Simulation summary

G0W0@ωB97X-D3(BJ)//ωB97X-D3(BJ) predicts that gaseous AlH2(OiPr) (name: dihydrido(isopropoxo)aluminium) (remark: not checked against measurements) has a binding energy of occupied level 8, counted from the highest, with levels of like energy grouped of 14.2 eV, a binding energy of occupied level 9, counted from the highest, with levels of like energy grouped of 14.9 eV, a binding energy of occupied level 10, counted from the highest, with levels of like energy grouped of 15.5 eV, a binding energy of occupied level 11, counted from the highest, with levels of like energy grouped of 17.0 eV, a binding energy of occupied level 12, counted from the highest, with levels of like energy grouped of 19.5 eV and a binding energy of occupied level 13, counted from the highest, with levels of like energy grouped of 22.6 eV.
G0W0@ωB97X-D3(BJ)//ωB97X-D3(BJ) gives gaseous SbCl3(OH2) (name: aquatrichloroantimony) (remark: not checked against measurements) a binding energy of occupied level 8, counted from the highest, with levels of like energy grouped of 13.9 eV, a binding energy of occupied level 9, counted from the highest, with levels of like energy grouped of 14.3 eV, a binding energy of occupied level 10, counted from the highest, with levels of like energy grouped of 15.7 eV, a binding energy of occupied level 11, counted from the highest, with levels of like energy grouped of 18.5 eV, a binding energy of occupied level 12, counted from the highest, with levels of like energy grouped of 19.5 eV and a binding energy of occupied level 13, counted from the highest, with levels of like energy grouped of 24.7 eV.
G0W0@ωB97X-D3(BJ)//ωB97X-D3(BJ) gives gaseous SiHBr2I (name: dibromoiodosilane) (remark: not checked against measurements) a binding energy of occupied level 8, counted from the highest, with levels of like energy grouped of 21.7 eV, a binding energy of occupied level 9, counted from the highest, with levels of like energy grouped of 24.5 eV and a binding energy of occupied level 10, counted from the highest, with levels of like energy grouped of 25.2 eV.
G0W0@ωB97X-D3(BJ)//ωB97X-D3(BJ) gives gaseous Ge(OH)2 (name: dihydroxogermanium) (remark: not checked against measurements) a binding energy of occupied level 8, counted from the highest, with levels of like energy grouped of 30.4 eV and a binding energy of occupied level 9, counted from the highest, with levels of like energy grouped of 31.1 eV.
G0W0@ωB97X-D3(BJ)//ωB97X-D3(BJ) predicts that gaseous AlEt2Cl (name: chlorodiethylaluminium) (remark: not checked against measurements) has a binding energy of occupied level 8, counted from the highest, with levels of like energy grouped of 14.7 eV, a binding energy of occupied level 9, counted from the highest, with levels of like energy grouped of 15.1 eV, a binding energy of occupied level 10, counted from the highest, with levels of like energy grouped of 15.2 eV, a binding energy of occupied level 11, counted from the highest, with levels of like energy grouped of 20.2 eV, a binding energy of occupied level 12, counted from the highest, with levels of like energy grouped of 23.9 eV and a binding energy of occupied level 13, counted from the highest, with levels of like energy grouped of 24.5 eV.
G0W0@ωB97X-D3(BJ)//ωB97X-D3(BJ) gives gaseous Bi(SH)3 (name: tris(sulfanyl)bismuth) (remark: not checked against measurements) a binding energy of occupied level 8, counted from the highest, with levels of like energy grouped of 14.1 eV, a binding energy of occupied level 9, counted from the highest, with levels of like energy grouped of 18.3 eV, a binding energy of occupied level 10, counted from the highest, with levels of like energy grouped of 22.1 eV and a binding energy of occupied level 11, counted from the highest, with levels of like energy grouped of 23.3 eV.
G0W0@ωB97X-D3(BJ)//ωB97X-D3(BJ) gives gaseous Al(NMe2)3 (name: tris(dimethylamido)aluminium) (remark: not checked against measurements) a binding energy of occupied level 8, counted from the highest, with levels of like energy grouped of 15.7 eV, a binding energy of occupied level 9, counted from the highest, with levels of like energy grouped of 16.5 eV, a binding energy of occupied level 10, counted from the highest, with levels of like energy grouped of 20.0 eV, a binding energy of occupied level 11, counted from the highest, with levels of like energy grouped of 22.6 eV and a binding energy of occupied level 12, counted from the highest, with levels of like energy grouped of 27.1 eV.
G0W0@ωB97X-D3(BJ)//ωB97X-D3(BJ) gives gaseous AlMe3(NMe3) (name: trimethyl(trimethylamine)aluminium) (remark: not checked against measurements) a binding energy of occupied level 8, counted from the highest, with levels of like energy grouped of 16.9 eV, a binding energy of occupied level 9, counted from the highest, with levels of like energy grouped of 17.5 eV, a binding energy of occupied level 10, counted from the highest, with levels of like energy grouped of 20.9 eV, a binding energy of occupied level 11, counted from the highest, with levels of like energy grouped of 21.0 eV, a binding energy of occupied level 12, counted from the highest, with levels of like energy grouped of 23.9 eV and a binding energy of occupied level 13, counted from the highest, with levels of like energy grouped of 29.9 eV.
G0W0@ωB97X-D3(BJ)//ωB97X-D3(BJ) gives gaseous MgH(NEt2) (name: (diethylamido)hydridomagnesium) (remark: not checked against measurements) a binding energy of occupied level 8, counted from the highest, with levels of like energy grouped of 13.9 eV, a binding energy of occupied level 9, counted from the highest, with levels of like energy grouped of 14.6 eV, a binding energy of occupied level 10, counted from the highest, with levels of like energy grouped of 15.3 eV, a binding energy of occupied level 11, counted from the highest, with levels of like energy grouped of 15.8 eV, a binding energy of occupied level 12, counted from the highest, with levels of like energy grouped of 15.9 eV and a binding energy of occupied level 13, counted from the highest, with levels of like energy grouped of 19.0 eV.
G0W0@ωB97X-D3(BJ)//ωB97X-D3(BJ) gives gaseous ZnMe(NC4H8) (name: methyl(pyrrolidino)zinc) (remark: not checked against measurements) a binding energy of occupied level 8, counted from the highest, with levels of like energy grouped of 13.6 eV, a binding energy of occupied level 9, counted from the highest, with levels of like energy grouped of 13.6 eV, a binding energy of occupied level 10, counted from the highest, with levels of like energy grouped of 13.7 eV, a binding energy of occupied level 11, counted from the highest, with levels of like energy grouped of 14.5 eV, a binding energy of occupied level 12, counted from the highest, with levels of like energy grouped of 15.3 eV and a binding energy of occupied level 13, counted from the highest, with levels of like energy grouped of 16.1 eV.
G0W0@ωB97X-D3(BJ)//ωB97X-D3(BJ) predicts that gaseous GaMe2Ph (name: dimethyl(phenyl)gallium) (remark: not checked against measurements) has a binding energy of occupied level 8, counted from the highest, with levels of like energy grouped of 14.2 eV, a binding energy of occupied level 9, counted from the highest, with levels of like energy grouped of 14.8 eV, a binding energy of occupied level 10, counted from the highest, with levels of like energy grouped of 15.3 eV, a binding energy of occupied level 11, counted from the highest, with levels of like energy grouped of 17.0 eV, a binding energy of occupied level 12, counted from the highest, with levels of like energy grouped of 19.3 eV and a binding energy of occupied level 13, counted from the highest, with levels of like energy grouped of 21.8 eV.
G0W0@ωB97X-D3(BJ)//ωB97X-D3(BJ) predicts that gaseous InEt2Cl (name: chlorodiethylindium) (remark: not checked against measurements) has a binding energy of occupied level 8, counted from the highest, with levels of like energy grouped of 15.3 eV, a binding energy of occupied level 9, counted from the highest, with levels of like energy grouped of 20.1 eV, a binding energy of occupied level 10, counted from the highest, with levels of like energy grouped of 23.0 eV, a binding energy of occupied level 11, counted from the highest, with levels of like energy grouped of 23.8 eV, a binding energy of occupied level 12, counted from the highest, with levels of like energy grouped of 24.5 eV and a binding energy of occupied level 13, counted from the highest, with levels of like energy grouped of 24.7 eV.